Formula & System & Method & d(N_ads–Rh_surf), shortest [Å] & d(O_ads–Rh_surf), shortest [Å] & Intramolecular N–N bond length of the adsorbed species [Å] & Nitrogen–oxygen bond length in the adsorbate [Å] \\
\hline
adsorbed N2O on Me-amd-precovered (2.5 nm⁻²) Rh(111) & 1.57 nm² cell, Me-amd: N,N'-dimethylacetamidinate & rev-vdW-DF2 & 2.00 & 2.06 & 1.21 & 1.36 \\